Calculated properties

GGA-PBE predicts that IrCo2Al [P4/mmm] has an ab-plane unscreened plasma frequency of 5.152 eV, an intraband plasma frequency ω_p (E ∥ c) of 3.932 eV, a ρ_0λ averaged over transport directions of 8.600 10⁻¹⁶ Ω m², an ab-plane ρ × λ of 7.217 10⁻¹⁶ Ω m², a (ρλ)_c of 13.94 10⁻¹⁶ Ω m² and a Hill-averaged Poisson ratio of 0.304. GGA-PBEsol gives TaP [P-6m2] (remark: doubtful) an ab-plane unscreened plasma frequency of 1.925 eV.